Computed values

formula, symmetry, theory, Eg (r2SCAN+SOC) [eV], experiment
AgCdAlF6 (silver cadmium aluminum fluoride), "P-31c, trigonal", r2SCAN + SOC, 2.39, -
RbNaAuH3 (rubidium sodium gold hydride), "P63/mmc, hexagonal", r2SCAN + SOC, 2.23, -
TlIn(CO3)2, "C2/c, monoclinic", r2SCAN + SOC, 4.58, -
AgGaO2 (silver gallium oxide), "I-42d, tetragonal", r2SCAN + SOC, 0.40, "AgGaO2 (α, R-3m): band gap 2.4 eV"